Computed values

CsSrICl2 (P4mm) by GGA-PBE → mean electron effective mass 0.39 m_e
ordered PtS1.5Te0.5 (P3m1, no. 156), substitutional Cl on the S site (Cl_S) (site 2 of 3), on 1 of 12 sublattice sites by MS2 (remark: doubtful: it includes the strain energy of another functional's geometry) → substitution energy 0.01 eV